DFT results

Within r2SCAN meta-GGA, Tl3PO4 (P63) is found to have a maximum thickness-extensional electromechanical coupling k_t² of 2.2 %, a maximum longitudinal piezoelectric strain coefficient of 8.4 pC/N, a maximum longitudinal piezoelectric constant e_33 of 0.38 C/m², a max. clamped-film piezoelectric constant e31,f of 0.17 C/m², a g_33,max of 51.4 mV m/N and a maximum energy harvesting figure of merit e31,f²/ε of 0.3 GPa. Within r2SCAN meta-GGA, orthorhombic NaLi2Cl3 (Cmc21) is found to have a maximum thickness-extensional electromechanical coupling k_t² of 32.6 %, a maximum longitudinal piezoelectric constant e_33 of 0.68 C/m², a max. clamped-film piezoelectric constant e31,f of 0.93 C/m², a maximum energy harvesting figure of merit e31,f²/ε of 12.5 GPa and a maximum thickness-shear electromechanical coupling coefficient k² of 56.2 %. chalcopyrite ZGP (I-42d) was studied in r²SCAN+rVV10, where its maximum thickness-extensional electromechanical coupling k_t² equals 0.0 %, its maximum longitudinal piezoelectric strain coefficient equals 0.3 pC/N, its maximum longitudinal piezoelectric constant e_33 equals 0.04 C/m², its g_33,max equals 2.9 mV m/N, its hydrostatic piezoelectric strain constant equals 0.0 pC/N and its highest piezoelectric charge constant in shear equals 1.0 pC/N. Within r2SCAN meta-GGA, CaZnGeO4 (I-4) is found to have a maximum thickness-extensional electromechanical coupling k_t² of 8.2 %, a maximum longitudinal piezoelectric strain coefficient of 15.6 pC/N, a maximum longitudinal piezoelectric constant e_33 of 1.05 C/m², a g_33,max of 119.2 mV m/N, a hydrostatic piezoelectric strain constant of 0.0 pC/N and a highest piezoelectric charge constant in shear of 47.5 pC/N. Within r2SCAN meta-GGA, KBaIrH6 (F-43m) is found to have a maximum thickness-extensional electromechanical coupling k_t² of 0.2 %, a maximum longitudinal piezoelectric strain coefficient of 2.7 pC/N, a maximum longitudinal piezoelectric constant e_33 of 0.09 C/m², a g_33,max of 42.0 mV m/N, a hydrostatic piezoelectric strain constant of 0.0 pC/N and a highest piezoelectric charge constant in shear of 4.8 pC/N. Within r2SCAN meta-GGA, orthorhombic lithium metagermanate (Cmc21) is found to have a maximum thickness-extensional electromechanical coupling k_t² of 11.3 %, a maximum longitudinal piezoelectric strain coefficient of 11.0 pC/N, a maximum longitudinal piezoelectric constant e_33 of 1.09 C/m², a g_33,max of 135.5 mV m/N, a hydrostatic piezoelectric strain constant of 1.3 pC/N and a highest piezoelectric charge constant in shear of 13.7 pC/N. monoclinic KI2O5F (Pc) was studied in r²SCAN+rVV10, where its maximum thickness-extensional electromechanical coupling k_t² equals 24.9 %, its maximum longitudinal piezoelectric strain coefficient equals 43.7 pC/N, its maximum longitudinal piezoelectric constant e_33 equals 1.67 C/m², its max. clamped-film piezoelectric constant e31,f equals 0.67 C/m², its g_33,max equals 244.0 mV m/N and its maximum energy harvesting figure of merit e31,f²/ε equals 3.3 GPa. Within r2SCAN meta-GGA, K4Ta4Si3O18 (P-43m) is found to have a maximum thickness-extensional electromechanical coupling k_t² of 2.4 %, a maximum longitudinal piezoelectric strain coefficient of 5.7 pC/N, a maximum longitudinal piezoelectric constant e_33 of 1.00 C/m², a max. clamped-film piezoelectric constant e31,f of 0.90 C/m², a g_33,max of 35.7 mV m/N and a maximum energy harvesting figure of merit e31,f²/ε of 5.2 GPa. trigonal Ra3Ga3NbSi2O14 (P321) was studied in r2SCAN meta-GGA, where its maximum thickness-extensional electromechanical coupling k_t² equals 1.7 %, its maximum longitudinal piezoelectric strain coefficient equals 6.6 pC/N, its maximum longitudinal piezoelectric constant e_33 equals 0.52 C/m², its max. clamped-film piezoelectric constant e31,f equals 0.77 C/m², its g_33,max equals 58.5 mV m/N and its maximum energy harvesting figure of merit e31,f²/ε equals 5.5 GPa. hexagonal LiBa(CO3)F (P-6) was studied in r2SCAN meta-GGA, where its maximum thickness-extensional electromechanical coupling k_t² equals 1.3 %, its maximum longitudinal piezoelectric strain coefficient equals 7.1 pC/N, its maximum longitudinal piezoelectric constant e_33 equals 0.34 C/m², its g_33,max equals 81.5 mV m/N, its hydrostatic piezoelectric strain constant equals 0.0 pC/N and its highest piezoelectric charge constant in shear equals 14.3 pC/N. monoclinic NaSrTi2VSiO10 (C2) was studied in r2SCAN meta-GGA, where its maximum thickness-extensional electromechanical coupling k_t² equals 25.9 %, its maximum longitudinal piezoelectric constant e_33 equals 5.26 C/m², its max. clamped-film piezoelectric constant e31,f equals 2.95 C/m², its maximum energy harvesting figure of merit e31,f²/ε equals 13.4 GPa, its hydrostatic piezoelectric strain constant equals 21.3 pC/N and its maximum thickness-shear electromechanical coupling coefficient k² equals 16.5 %. Within r2SCAN meta-GGA, Cs3Nb(O2)4 (I-42m) is found to have a maximum thickness-extensional electromechanical coupling k_t² of 0.6 %, a maximum longitudinal piezoelectric strain coefficient of 7.4 pC/N, a maximum longitudinal piezoelectric constant e_33 of 0.13 C/m², a max. clamped-film piezoelectric constant e31,f of 0.29 C/m², a g_33,max of 100.2 mV m/N and a maximum energy harvesting figure of merit e31,f²/ε of 1.0 GPa. Within r2SCAN meta-GGA, NaBi3O4Br2 (Amm2) is found to have a maximum thickness-extensional electromechanical coupling k_t² of 0.7 %, a maximum longitudinal piezoelectric strain coefficient of 2.3 pC/N, a maximum longitudinal piezoelectric constant e_33 of 0.22 C/m², a g_33,max of 18.5 mV m/N, a hydrostatic piezoelectric strain constant of 6.0 pC/N and a highest piezoelectric charge constant in shear of 5.7 pC/N. Within r2SCAN meta-GGA, langasite-type La3Ga5ZrO14 is found to have a maximum thickness-extensional electromechanical coupling k_t² of 0.1 %, a maximum longitudinal piezoelectric strain coefficient of 2.4 pC/N, a maximum longitudinal piezoelectric constant e_33 of 0.22 C/m², a max. clamped-film piezoelectric constant e31,f of 0.44 C/m², a g_33,max of 13.7 mV m/N and a maximum energy harvesting figure of merit e31,f²/ε of 1.1 GPa. Within r2SCAN meta-GGA, orthorhombic RbVB2O6 (Pna21) is found to have a maximum thickness-extensional electromechanical coupling k_t² of 2.8 %, a maximum longitudinal piezoelectric strain coefficient of 9.4 pC/N, a maximum longitudinal piezoelectric constant e_33 of 0.41 C/m², a max. clamped-film piezoelectric constant e31,f of 0.50 C/m², a g_33,max of 90.0 mV m/N and a maximum energy harvesting figure of merit e31,f²/ε of 2.4 GPa. Within r2SCAN meta-GGA, rhombohedral potassium iodate (R3c) is found to have a maximum thickness-extensional electromechanical coupling k_t² of 47.1 %, a maximum longitudinal piezoelectric strain coefficient of 73.6 pC/N, a maximum longitudinal piezoelectric constant e_33 of 1.36 C/m², a max. clamped-film piezoelectric constant e31,f of 0.58 C/m², a g_33,max of 436.2 mV m/N and a maximum energy harvesting figure of merit e31,f²/ε of 2.2 GPa.